Computed values

We ran DFT-HSE06 on Sn on Hf's site next to W on Hf's site in monoclinic HfO2 (space group P21/c) (charge 0, spin 1, about C1 symmetry, nucleus: O with 1 W at 2.04 Å, 1 Hf at 2.05 Å and 1 Sn at 2.10 Å, 2.04 Å from the atom with the most spin) and found that its smallest-magnitude principal value of the ¹⁷O hyperfine tensor is 4.70 MHz, its ¹⁷O A-tensor eigenvalue of intermediate magnitude is -6.49 MHz, its largest-magnitude principal value of the ¹⁷O hyperfine tensor is 7.13 MHz and its core-polarization contribution to the ¹⁷O isotropic hyperfine coupling constant is 2.18 MHz.
We ran HSE06-D3(BJ) on r2SCAN+rVV10 geometries on one He atom on free-standing monolayer 1H-MoS2 with a vacancy of one Mo and three of its S neighbours (cut from the upper face) (remark: r2SCAN+rVV10 missed its lab check on the few such cases measured; the defect has reconstructed, with an atom moved to another site) and found that its upper-side physisorption energy E<sub>ads</sub>, negative for binding is -0.042 eV.
When a Ga atom (neighbours O at 1.81, 1.84 and 1.90 Å; H at 1.66 Å; nearest metal In at 3.06 Å; 1.66 Å from the defect) at an O vacancy holding two H (charge +2; as one H on metal and a hydroxyl; the missing O was bonded to 2 In and 2 Ga; nearest metals Ga at 1.9 Å, In at 2.2 Å, In at 2.3 Å, Ga at 3.3 Å and Ga at 3.5 Å) in amorphous ternary oxide containing indium and gallium in a mole ratio of 2 to 1 is calculated with LAK on r2SCAN geometries (remark: such values missed their lab check; a learned potential made the glass), the ⁷¹Ga quadrupolar coupling constant C_Q is -17.5 MHz and the asymmetry parameter η of the electric field gradient tensor is 0.42.
We ran DFT-r2SCAN on an O atom (bonded to 1 In and 2 Ga; 3.06 Å from the defect) at interstitial H (charge -1; as a hydroxyl; nearest metals Ga at 2.3 Å, Ga at 2.4 Å, Ga at 2.6 Å, Ga at 2.7 Å and Ga at 2.8 Å) in amorphous 1:4:1 indium-gallium-zinc oxide (remark: not checked against measurements; a learned potential made the glass; metals trap two of the electrons, and in HSE06 such forms are almost never as stable as charge +1; includes a lasting rearrangement of the glass; without the cell's charged background, about 0.2 eV higher per unit of positive charge; with the core hole its sign may differ) and found that its initial-state ΔBE(O 1s) vs. the O mean in the defect-free film is 0.21 eV and its change in the atom's initial-state O 1s binding energy on introducing the defect is -0.26 eV.
We ran DFT-HSE06 on a Si atom (bonded to 1 H at 1.48 Å, 2 N at 1.64 to 1.71 Å and 1 O at 1.77 Å; 2.3 Å from the defect's centre; 3.7 Å into the amorphous Si2N2O from the interface) at an N vacancy (charge +1; 2.7 Å into the amorphous Si2N2O from the interface) in a stack of Si<sub>2</sub>N<sub>2</sub>O film on the Si(001) substrate (remark: one small model of the interface; atoms move off their sites) and found that its silicon partial atomic charge (IAO scheme, ground state) is 1.37 e.
When a Ga atom (bonded to 5 O; 3.27 Å from the defect) (the lower in coupling of 2 such) at an O vacancy (charge 0; the missing O was bonded to 3 Ga; nearest metals Ga at 1.5 Å, Ga at 1.5 Å, Ga at 2.4 Å, Ga at 2.9 Å and Ga at 3.3 Å) in amorphous ternary oxide containing gallium and zinc in a mole ratio of 5 to 1 is calculated with HSE06 on r2SCAN geometries (remark: such values missed their lab check; a learned potential made the glass), the ⁷¹Ga quadrupolar coupling constant C_Q is 14.1 MHz.
We ran HSE06 on r2SCAN+rVV10 geometries on wurtzite AlN with C and O substituting for 4.17% and 4.17% of the anions, respectively (free of stress, Al<sub>48</sub>C<sub>2</sub>N<sub>44</sub>O<sub>2</sub> per cell, coherent 180° polarization switching through the hexagonal layered form) (remark: not checked against measurements) and found that its energy barrier for polarization reversal is 204.5 meV per formula unit.
When substitutional H at a site 3.7 Å below the Cu(110) surface (H at the side of the vacancy, vacancy formation included) is calculated with BEEF-vdW on rescaled rev-vdW-DF2 geometries (remark: the same calculation in rev-vdW-DF2 missed its lab check on pure metals), the defect formation energy of substitutional H at Cu site, referenced to gaseous ½ H<sub>2</sub> and elemental solid Cu is 1.40 eV.
We ran PBEsol at r2SCAN's lattice on interstitial N in zinc-blende GaAs (space group F-43m) (charge +1, Cs symmetry, local vibrational mode: the 3rd highest of 3) (remark: the structure may be metastable in r2SCAN; may lie within the host's longitudinal optical band) and found that its ω<sub>harm</sub> (64-site cell, 1 k-point) is 302 1/cm.
We ran DFT-r2SCAN on Ga diffusion by exchange with a vacancy in MoN (molybdenum mononitride) (space group Pnma) (Mo-site substitution plus Mo vacancy, b < c < a cell convention) (remark: this method missed its lab check; the perfect host can distort, which makes this less sure; a structure wasn't relaxed in its final electronic state) and found that its Q at fixed vacancy concentration is 2.39 eV.
When an isolated Ar atom on unsupported monolayer MoSe<sub>2</sub> (1H phase) with one upper-surface Se vacancy (at the penetration transition state) is calculated with RPBE-D3(0) on r2SCAN+rVV10 geometries (remark: bonds of the sheet break open; new bonds form within the sheet), the largest absolute site moment pointing against the main moment, in its PAW sphere is 0.43 μB and the magnitude of the largest atomic moment in its PAW sphere is 0.43 μB.
When Au replacing Zr in baddeleyite (zirconia) (total magnetic moment 1 μB for q = 0 and 0 μB for q = -1) is calculated with HISS (remark: one charge is never the lowest (negative U); such values missed their lab check), the energy released on relaxing charge state 0 from the equilibrium geometry of charge state -1 to its own is 1.48 eV, the mean number of phonons emitted (Huang–Rhys factor) on relaxing in charge state 0 from the charge -1 geometry is 37, the effective vibrational quantum ħΩ at charge 0 along the generalized coordinate Q between charge states 0 and -1 is 35 meV, the energy released on relaxing charge state -1 from the equilibrium geometry of charge state 0 to its own is 1.56 eV, the mean number of phonons emitted (Huang–Rhys factor) on relaxing in charge state -1 from the charge 0 geometry is 37 and the effective vibrational quantum ħΩ at charge -1 along the generalized coordinate Q between charge states 0 and -1 is 38 meV.